Simulation summary

compound	space group	system	theory	remark	work function [eV]
BeZnSnGeP4	#82	(100) facet, 5.4 Å film	r2SCAN	doubtful	4.9